Computed values

orthorhombic NbSiTa$_2$ (Ama2, No. 40) | PET-MAD-S 1.6 (machine-learned potential) (remark: doubtful: the cell and its end members may not have kept one structure) | ΔH$_{mix}$ relative to Nb$_3$Si (Pm-3n) and Ta$_3$Si (Pm-3n) 10.17 meV/atom